First-principles data

the gas-phase protolysis Rh(acac)3 + CH3OH → Rh(CH3O)(acac)2 + Hacac, Hacac: acetylacetone (enol), acac: acetylacetonate / r²SCAN-D4//ωB97X-D3(BJ) (remark: the same calculation in ωB97M-V missed its lab check on transition metals' reaction enthalpies) / ΔH of reaction at 298 K 149.3 kJ mol⁻¹
gas-phase ligand exchange BCl3 + Al(N(CH3)2)3 → BCl2N(CH3)2 + Al(N(CH3)2)2Cl / r²SCAN-D4//ωB97X-D3(BJ) (remark: not checked against measurements) / ΔH of reaction at 298 K -146.1 kJ mol⁻¹
gas-phase reaction Hf(CH3)2Cp2 + B(OH)(OSiH3)2 → Hf(OB(OSiH3)2)(CH3)2Cp + CpH, second reactant: a molecular model of boron's hydroxyl; surface modeled: silica / r²SCAN-D4//ωB97X-D3(BJ) (remark: not checked against measurements) / ΔH of reaction at 298 K 2.3 kJ mol⁻¹
the gas-phase reaction TaEt5 + H2S → TaEt4(SH) + C2H6 / ωB97M-V//PBE0-D3(BJ) (remark: not checked against measurements) / enthalpy change of the reaction at 298 K -130.2 kJ mol⁻¹ / reaction free energy at 298 K and 1 bar -128 kJ mol⁻¹ / reaction free energy at 500 K and 1 bar -127 kJ mol⁻¹ / reaction free energy at 700 K and 1 bar -125 kJ mol⁻¹
exchange reaction Ga(CH₃)₃(g) + TiCl₄(g) → Ga(CH₃)₂Cl(g) + Ti(CH₃)Cl₃(g) / ωB97M-V//ωB97X-D3(BJ) (remark: not checked against measurements) / ΔH of reaction at 298 K -3.5 kJ mol⁻¹ / Gibbs free energy of reaction at 100 °C and 1 bar -9.7 kJ mol⁻¹ / Gibbs free energy of reaction at 200 °C and 1 bar -11.9 kJ mol⁻¹ / Gibbs free energy of reaction at 300 °C and 1 bar -14.1 kJ mol⁻¹ / Gibbs free energy of reaction at 400 °C and 1 bar -16.5 kJ mol⁻¹
gas-phase reaction InMe2(NEtMe) → InHMe2 + MeN=CHMe / CCSD(T)//PBE0-D3(BJ) (remark: not checked against measurements) / enthalpy change of the reaction at 298 K 96.2 kJ mol⁻¹
exchange reaction Ti(CH₃)Cl₃(g) + AlH₃(g) → TiH(CH₃)Cl₂(g) + AlH₂Cl(g) / r²SCAN-D4//ωB97X-D3(BJ) (remark: not checked against measurements) / ΔH of reaction at 298 K 35.5 kJ mol⁻¹
gas-phase reaction ZrCl3(NHEt) → ZrHCl3 + HN=CHMe / ωB97M(2)//PBE0-D3(BJ) (remark: not checked against measurements) / enthalpy change of the reaction at 298 K 225.4 kJ mol⁻¹
gas-phase reaction AlH2Cl → AlH + HCl / ωB97M-V//PBE0-D3(BJ) (remark: this method missed its lab check) / molar reaction enthalpy at 298 K 270.7 kJ mol⁻¹
the gas-phase reaction SiF(CH3)3 → Si(CH2)(CH3)2 + HF / rev-vdW-DF2//PBE0-D3(BJ) (remark: not checked against measurements) / molar reaction enthalpy at 298 K 347.1 kJ mol⁻¹
gas-phase reaction Si2Cl6 → SiCl2SiCl3 + Cl / optB88-vdW//PBE0-D3(BJ) (remark: not checked against measurements) / molar reaction enthalpy at 298 K 425.2 kJ mol⁻¹
gas-phase reaction ZnHEt → ZnH2 + C2H4 / ωB97M(2)//PBE0-D3(BJ) (remark: not checked against measurements) / enthalpy change of the reaction at 298 K 106.3 kJ mol⁻¹